Computed values

TaWMoS$_6$, Se substitutional on S (Se$_{S}$) (next to 1 Ta and 2 W) in a sheet, sublattice concentration 1/30 / DFT (r2SCAN) / unit cell dimension a 3.256 Å / lattice constant b 16.91 Å / out-of-plane distance between the outermost atoms 3.274 Å / mean distance between the dopant and its 3 nearest neighbours 2.572 Å / relative change in area per atom 0.252 %
MgMnZn$_2$Cl$_8$, Al substitutional on Zn (Al$_{Zn}$) in a sheet, sublattice concentration 1/6 / DFT-PBE / unit cell dimension a 7.316 Å / lattice constant b 12.65 Å / out-of-plane distance between the outermost atoms 2.860 Å / mean distance between the dopant and its 6 nearest neighbours 2.365 Å / relative change in area per atom 0.523 %